Calculated properties

GLLB-SC gives Ge4SSe2Te in Pm (-2.25% uniaxial strain along [010]) a hole mass (harmonic mean over directions) of 0.365 m_e.

DFT (LDA) gives TaNb$_{2}$C$_{3}$ in P-3m1, #164 a density of states within about 0.2 eV of the Fermi level of 0.344 states/eV per atom.

DFT-HSE06 predicts that GaAlNP in R3m (at 10 GPa) has a theoretical band gap of 0.00 eV.

PBE+D3(BJ) predicts that Hg2In in I4/mmm has a volume of 25.3 Å³ per atom.